Crystal, Case, Functional, Remark, Result
amorphous phase of In-Ga-Zn-O with 2:2:1 cation stoichiometry, "In atom (bonded to 6 O; to 4 O without the defect; 2.77 Å from the defect) at interstitial H (charge -1; as a hydroxyl; nearest metals Zn at 2.4 Å, Zn at 2.5 Å, In at 2.8 Å, In at 2.9 Å and In at 2.9 Å)", HSE06 on r2SCAN geometries, "such values missed their lab check, which had only other elements; a learned potential made the glass; metals trap two of the electrons, and in HSE06 such forms are almost never as stable as charge +1; includes a lasting rearrangement of the glass", ¹¹⁵In nuclear quadrupole coupling constant (C_Q) -359 MHz
isolated system of one neutral cobalt atom and one neutral thallium atom, most stable electronic state found within the spin-unrestricted approach, scalar-relativistic r2SCAN, -, S² expectation value at an internuclear distance of 1.4 Å 0.00; S² expectation value at an internuclear distance of 1.5 Å 0.31; S² expectation value at an internuclear distance of 1.6 Å 2.11; S² expectation value at an internuclear distance of 1.8 Å 2.09; S² expectation value at an internuclear distance of 2 Å 2.05; S² expectation value at an internuclear distance of 2.2 Å 2.09